Q: What does r2SCAN give for the rubidium beryllium oxide Rb2BeO2 (I4/mmm)?
A: The calculated bandgap is 3.21 eV.

Q: What does r2SCANh give for ordered Ba0.25Ca0.75Te (Pm-3m) (in the BaSr3Te4 lattice)?
A: The calculated bandgap is 2.68 eV.

Task: estimate the HSE06 result for the potassium calcium indium chloride KCa2InCl6 (R3).
Answer: calculated bandgap 4.68 eV

Task: estimate the HSE06 result for ordered Si0.5Ge0.5O2 (Cc) (under biaxial strain of +0.8% in the (001) plane).
Answer: calculated bandgap 6.63 eV